First-principles data

## rutile SnO2, point defect Cr(Sn), charge -1, spin 3/2, about D2h symmetry
r²SCAN on HSE06 geometries results
sum of Cr atomic spin populations: 2.83 electrons
sum of O atomic spin populations: 0.14 electrons
sum of Sn atomic spin populations: 0.03 electrons